According to r2SCAN+rVV10, orthorhombic Br2Cs2F2Pd (space group Pmm2) has an electron effective mass for density of states calculations of 2.3 mₑ, a 300 K effective density of conduction-band states NC of 9e+19 cm⁻³, an energy separation between the two lowest conduction bands of 3.55 eV, a hole mass of 5.2 mₑ, a hole DOS effective mass of 7.3 mₑ and a valence band effective density of states Nv at 300 K of 4.9e+20 cm⁻³. According to r²SCAN, SrIr2In9 (space group P6/mmm) has a Re εr at 633 nm wavelength of -4.9 and an imaginary dielectric function ε2(633 nm) of 32. At the r²SCAN level, orthorhombic Au-Zn-Ga compound Au4Zn8Ga (space group Pmm2) shows a spectral reflectance R(λ) at 450 nm of 65 %, a spectral reflectance R(λ) at 550 nm of 74 %, a spectral reflectance R(λ) at 633 nm of 73 % and a spectral reflectance R(λ) at 650 nm of 73 %. At the r²SCAN level, orthorhombic lanthanum rhodium platinum boride La2Rh4PtB4 (space group Fmmm) shows a lightness (L*) of 75, a CIELAB a* of 2, a CIELAB b* of 8 and a CIELAB chroma of 8. According to r²SCAN, trigonal Zr-Ni-Ag-Al compound Zr2Ni3AgAl2 (space group P3m1) has a mean atomic volume of 15.5 A^3/atom. According to HSE06, rhombohedral potassium thallium yttrium oxide K4TlY3O8 (space group R-3m) has a calculated band gap with SOC of 3.01 eV. According to r²SCAN, Sc6Ge2As3Te (space group C2/m) has a formation energy of -1.27 eV atom⁻¹. According to r2SCAN+rVV10, triclinic rhodium ruthenium telluride RhRuTe6 (space group P-1) has an average Bader volume per Rh atom of 17.8 Å3, an average Bader volume per Ru atom of 17.8 Å3 and an average Bader volume per Te atom of 27.6 Å3. At the r²SCAN level, hexagonal Ce-Au-In compound CeAuIn (space group P-62m) shows a reflectance dip wavelength of 430 nm and a R at the reflectance dip of 45 %. At the r2SCAN+U level, triclinic CoMoO3(SeO3)·H2O (space group P-1) shows an effective hole mass along a direction 11° from the a axis of 6.9 mₑ and a hole mass along an axis tilted 5° from [111] of 24 mₑ. According to r²SCAN, monoclinic Li-Ag-Hg compound Li3AgHg (space group C2/c) has an interband part of Im ε(ω) at a photon energy of 0.5 eV of 64, an interband part of Im ε(ω) at a photon energy of 0.75 eV of 44, an interband part of Im ε(ω) at a photon energy of 1 eV of 26, an interband part of Im ε(ω) at a photon energy of 1.25 eV of 15, an interband part of Im ε(ω) at a photon energy of 1.5 eV of 10 and an interband part of Im ε(ω) at a photon energy of 2 eV of 8.1. At the r²SCAN level, tetragonal Ba-Mg-Ga-Sn compound Ba2MgGa4Sn3 (space group P-4m2) shows a Ga–Sn nearest-neighbor distance of 2.73 Å, a Mg–Ga nearest-neighbor distance of 2.84 Å and a Ba–Ga nearest-neighbor distance of 3.64 Å. According to r2SCAN+rVV10, CsHgTe (space group Immm) has a nearest-neighbour spacing d(Hg–Hg) of 2.73 Å, a Hg–Te nearest-neighbor distance of 2.85 Å and a Cs–Hg nearest-neighbor distance of 3.85 Å. At the r2SCAN+rVV10 level, monoclinic manganese platinum selenide MnPt2Se6 (space group C2/m) shows an energy above the hull (EAH) of 23 meV per atom, a cohesive energy (E_coh) of 4.05 eV atom⁻¹, a theoretical density of 7.58 g/cm3 and a formation energy E_f calculated with spin–orbit coupling (SOC) of -0.495 eV atom⁻¹. According to r²SCAN, tetragonal Fe-Rh-Zn-In compound FeRh4Zn2In (space group P4/mmm) has an interband part of Im ε(ω) at a photon energy of 3 eV of 14 and an interband part of Im ε(ω) at a photon energy of 5 eV of 6.1. According to r2SCAN+U, monoclinic rubidium potassium plutonium fluoride RbK2PuF6 (space group P2_1/c) has a Pu–F nearest-neighbor distance of 2.27 Å, a K–F nearest-neighbor distance of 2.60 Å and a Rb–F nearest-neighbor distance of 2.68 Å. According to r2SCAN+rVV10, AlTeS3 (space group P21/c) has a formation energy of -0.56 eV atom⁻¹. According to r²SCAN, monoclinic CHf4Te5 (space group C2/m) has a mean atoms-in-molecules (AIM) charge on Hf of 1.73 e, a mean atoms-in-molecules (AIM) charge on C of -2.33 e and a mean atoms-in-molecules (AIM) charge on Te of -0.91 e. At the r²SCAN level, TaMoSi (space group P-62m) shows an ωp of 2.34 eV, an RMS Fermi velocity of 3.23 ×10⁵ m/s, a ρ·λ of 30.5 ×10⁻¹⁶ Ω m², a minimum plasma energy ħω_p of 1.84 eV, a maximum plasma energy ħω_p of 3.11 eV and a resistivity × MFP along the best axis of 18.8 ×10⁻¹⁶ Ω m². At the r²SCAN level, hexagonal Sr-Rh-Ga compound SrRhGa3 (space group P6_3/mmc) shows a spectral reflectance R(λ) at 450 nm of 46 %, a spectral reflectance R(λ) at 550 nm of 47 %, a spectral reflectance R(λ) at 633 nm of 60 % and a spectral reflectance R(λ) at 650 nm of 61 %. At the r2SCAN+U+rVV10 level, CdMnGeCl6 (space group P42nm) shows a mean atoms-in-molecules (AIM) charge on Cd of 1.24 e, a mean atoms-in-molecules (AIM) charge on Mn of 1.47 e, a mean atoms-in-molecules (AIM) charge on Ge of 1.22 e and a mean atoms-in-molecules (AIM) charge on Cl of -0.66 e. According to r²SCAN, cubic strontium platinum oxide Sr2Pt2O7 (space group Fd-3m) has an interband part of Im ε(ω) at a photon energy of 3 eV of 8.0 and an interband part of Im ε(ω) at a photon energy of 5 eV of 4.0. According to r²SCAN, monoclinic strontium magnesium diphosphate (space group P2_1/c) has an elastic modulus c44 of 39.1 GPa, an elastic modulus c55 of 45.6 GPa, an elastic modulus c66 of 52.7 GPa, an elastic modulus c15 of -14.8 GPa, an elastic modulus c25 of -14.2 GPa and an elastic modulus c35 of 0.1 GPa. According to r²SCAN, monoclinic lanthanum iron silicide La2FeSi2 (space group C2/m) has a 5d-projected local density of states at the Fermi level per eV per lanthanum atom of 0.53, a 4f-projected local density of states at the Fermi level per eV per lanthanum atom of 0.065, a 3d-projected local density of states at the Fermi level per eV per iron atom of 0.91 and a 3p-projected local density of states at the Fermi level per eV per silicon atom of 0.14. At the r²SCAN level, tetragonal ordered Mg0.5Zn0.5Pd7 (space group P4/mmm) shows a volume-specific absorption cross-section σ_abs/V of a small sphere in H₂O (400–700 nm) of 17 μm²/μm³ and a volume-specific absorption cross-section σ_abs/V of a small sphere in H₂O (700–1350 nm) of 3.2 μm²/μm³. At the r²SCAN level, TmPdGe (space group Imm2) shows an elastic modulus c11 of 207 GPa, an elastic modulus c12 of 57.8 GPa, an elastic modulus c13 of 118 GPa, an elastic modulus c22 of 160 GPa, an elastic modulus c23 of 70.6 GPa and an elastic modulus c33 of 203 GPa. According to r²SCAN, tetragonal strontium palladium arsenide SrPd2As2 (space group P4/nmm) has a n(Pd 4d) per atom summed over filled states of 9.3, a normalized first moment of the occupied Pd 4d projected density of states about EF of -3.35 eV, a n(As 4s) per atom summed over filled states of 1.7, a normalized first moment of the occupied As 4s projected density of states about EF of -11.22 eV, a n(As 4p) per atom summed over filled states of 3.8 and a normalized first moment of the occupied As 4p projected density of states about EF of -3.50 eV. At the r²SCAN level, hexagonal La-Rh compound LaRh (space group P6_3/mmc) shows a La–Rh nearest-neighbor distance of 2.94 Å. At the r²SCAN level, orthorhombic barium silver germanide BaAgGe2 (space group Cmcm) shows a spectral reflectance R(λ) at 450 nm of 35 %, a spectral reflectance R(λ) at 550 nm of 44 %, a spectral reflectance R(λ) at 633 nm of 47 % and a spectral reflectance R(λ) at 650 nm of 48 %. At the r²SCAN level, rhombohedral La-Sc-Co compound La12ScCo7 (space group R-3) shows a n(Co 3d) per atom summed over filled states of 8.0 and a normalized first moment of the occupied Co 3d projected density of states about EF of -1.66 eV. At the r²SCAN level, cubic Sc-Pd-Pt compound Sc2PdPt (space group Fm-3m) shows a mean atomic volume of 17.7 A^3/atom. According to r2SCAN+rVV10, orthorhombic ordered Ba0.75Sr0.25Po (space group Cmmm) has a mean atomic volume of 44.1 A^3/atom.